{"compound": "C15 Al₂Ca", "method": "optB88-vdW", "elastic stiffness coefficient c33 [GPa]": 112, "elastic stiffness coefficient c44 [GPa]": 39.2, "elastic stiffness coefficient c66 [GPa]": 39.2}
{"compound": "CaTi2O4-type Cr₂MgO₄", "method": "optB86b-vdW", "elastic stiffness coefficient c33 [GPa]": 370, "elastic stiffness coefficient c44 [GPa]": 120, "elastic stiffness coefficient c66 [GPa]": 123}